DFT results

* clean (100)-oriented TiN surface, reaction Ru(chd)(CO)3 → Ru(chd)(CO)2* + CO* (Ru(chd)(CO)3 = tricarbonyl(1,3-cyclohexadiene)ruthenium) at a full inhibitor layer of trimethoxy(propyl)silane (bound by Si(nPr)(OMe)3 → SiC5H13O2* + CH3O*; 1.7 per nm²), less one molecule per cell,, 1.78 nm² periodic slab model: r²SCAN+rVV10 reacting Ru-C distance at the transition state 3.19 Å, reacting C-Ti distance at the transition state 3.26 Å
* amorphous HfO2 surface bearing 6.7 OH groups per nm², reaction [C6H6N]* + InMe3 → Me* + [C6H6N]InMe2 (InMe3 = trimethylindium) at a full inhibitor layer of aniline (bound by aniline + OH* → C6H6N* + H2O; 4.2 per nm²), less one molecule per cell,, 1.19 nm² surface unit cell, gas-phase pressure of 10 Pa: transition-state theory on HSE06-D3(BJ)//r²SCAN+rVV10 (remark: not checked against measurements; from a constrained structure, not a true saddle; one patch of a glass that a learned potential made; the products lie above the transition state; with estimated vibrations) log10 of the rate constant of the reaction from the adsorbed state in s⁻¹ (250 °C) -1.1